Calculated properties

Crystal; Space group; Case; Method; Remark; Surface energy γ [J m⁻²]
InGa2SbAs2; P3m1; (11-20) surface, 8.4 Å film; SevenNet-0 (machine-learned potential); -; 0.39
fluorite-type NiSi₂; -; (111) facet, 12.4 Å film; GGA-PBE; doubtful: it includes the strain energy of another functional's geometry; 1.01
tetragonal Al₂CuNi; P4/mmm; (110) facet, 8.2 Å film; MACE-MPA-0 (machine-learned potential); -; 1.23
lautite (CuAsS); -; (100) facet, 11.3 Å film; LDA; doubtful: it includes the strain energy of another functional's geometry; 0.67